When ordered Sc0.625Al0.375N [R-3m, #166] (under 12 GPa) is calculated with r²SCAN+rVV10, the mean electron effective mass is 0.33 m_e. When SnGe3O8 [Cmmm] (+1.2% uniaxial strain along [010]) is calculated with revPBE+D3(BJ), the mean electron effective mass is 0.19 m_e. When RbLaAu4O8 [I-4] (-1.2% biaxial strain in the (001) plane) is calculated with WC (remark: doubtful: the k-points may have missed a band edge, or a crossing of bands), the mean electron effective mass is 1.44 m_e. When Si2GeO6 [C2, #5] ((001) biaxial strain, ε = +0.8%) is calculated with rev-vdW-DF2, the mean electron effective mass is 0.52 m_e. We ran r²SCAN+rVV10 on β-indium monoselenide [P6_3/mmc, #194] and found that its mean electron effective mass is 0.11 m_e. When InSe (phase not stated) is measured, the electron mass is 0.143 m_e. We ran TASK on cesium hexachlorotitanate [Fm-3m, #225] (under 3 GPa) and found that its mean electron effective mass is 2.56 m_e. When SnPbCs2Cl6 [P4/mmm, #123] (sheared by +0.75% between the [110] and [001] axes) is calculated with vdW-DF-cx, the mean electron effective mass is 0.24 m_e. When Ga2CS [R3m, #160] is calculated with WC, the mean electron effective mass is 0.32 m_e. We ran LDA on TiSnPb2O6 [P2_1/c, #14] (+3% biaxial (001) strain at constant perpendicular cell length) and found that its mean electron effective mass is 0.39 m_e. We ran PBE on Li2SO4 [Fddd] and found that its mean electron effective mass is 0.63 m_e. We ran PW91 on BaPbZr2O6 [Pmm2] (+3% biaxial strain in the (001) plane) (remark: doubtful) and found that its mean electron effective mass is 1.01 m_e. When InSc4YN6 [Cm, #8] (-1.5% axial strain in the [010] direction) is calculated with r2SCAN, the mean electron effective mass is 0.33 m_e. We ran PBE on ordered Zn0.5Cd0.5Sn2O3 [Cm, #8] ((010) biaxial strain, ε = +1.5%) and found that its mean electron effective mass is 0.81 m_e. When Zr3La4O12 [R-3, #148] ((10-10) biaxial strain, ε = +0.8%) is calculated with PBE, the mean electron effective mass is 1.65 m_e. When a 2D sheet of LuLaGeI2 is calculated with PBE, the mean electron effective mass is 0.26 m_e. When barium aluminum tantalate [P4/mmm, #123] (at the lattice parameters of Sr2AlTaO6) is calculated with PBE (remark: doubtful), the mean electron effective mass is 0.41 m_e.